Simulation summary

Formula  System  Method  Remark  Result
amorphous gallium-zinc oxide (5:1 Ga:Zn)  Ga atom (bonded to 5 O; 3.55 Å from the defect) at interstitial H (charge -1; as H on metal; nearest metals Ga at 1.5 Å, Ga at 2.7 Å, Ga at 2.8 Å, Ga at 3.2 Å and Zn at 3.4 Å)  r²SCAN  such values missed their lab check; a learned potential made the glass; usually not the lowest form at this charge  ⁷¹Ga quadrupole coupling C_Q (eQV_zz/h) -25.7 MHz; EFG tensor asymmetry 0.40
amorphous indium-gallium oxide (1:5 In:Ga)  Ga atom (bonded to 4 O at 1.81 to 1.87 Å) (the lower in coupling of 2 such), quenched sample no. 6, free of defects  LAK on r2SCAN geometries  such values missed their lab check; a learned potential made the glass  ⁷¹Ga quadrupole coupling C_Q (eQV_zz/h) -15.4 MHz